In₃Al₄P₇ (space group R3m) by HISS -> calculated bandgap 2.3 eV